DFT results

| compound | space group | system | theory | avg. 1NN radial relaxation around the defect (+ outward, − inward) [Å] | maximum atomic displacement in the host lattice [Å] |
|---|---|---|---|---|---|
| Sn2GeSiO8 | Pmmm, no. 47 | Ge_Sn^× (site 2 of 2), 24-atom simulation cell | GGA-PBE | -0.095 | 0.116 |
| GeSi3 | Pmm2, no. 25 | Si_Ge^×, +1% biaxial strain in the (100) plane (cubic {110}), 32-atom supercell | GGA-PBEsol | -0.039 | 0.039 |
| Hf3CN2 | P-3m1 | neutral N vacancy, 24-atom cell | r²SCAN | 0.030 | 0.038 |
| Ga3V3N8 | Pm, no. 6 | v_V^× (site 1 of 3), 28-atom simulation cell | GGA-PBEsol | 0.383 | 1.157 |